Calculated properties

At the PBEsol level, monoclinic Ga3InAl2Sb6 (#8) shows a volume of 30 Å³/atom.
At the PET-OMat-S (machine-learned potential) level, monoclinic AlIn4As5 (#8) shows a volume of 28 Å³/atom.
At the PBE level, monoclinic NbTaP4 (#8) shows a volume of 16 Å³/atom.
According to PBE+D3(BJ), orthorhombic SnGe (#51) has a volume of 29 Å³/atom.